triclinic CaAlGa3O7 (#1), +2% axial strain in the [010] direction | PBEsol (remark: doubtful: the cell isn't fully relaxed) | calculated energy band gap: 3.0 eV
Cs2SrCdBi2 (P-4m2), on the lattice of Cs2SrMgBi2 | HSE06 | calculated energy band gap: 0.6 eV